crystal & symmetry & functional & remark & enthalpy of mixing ΔH_mix from the P42/mnm end members SnO2 and ZrO2 [meV/atom] \\
\hline
orthorhombic O8 Sn3 Zr1 & Immm, orthorhombic & r2SCAN+rVV10 & doubtful: it includes the strain energy of another functional's geometry & 22.08 \\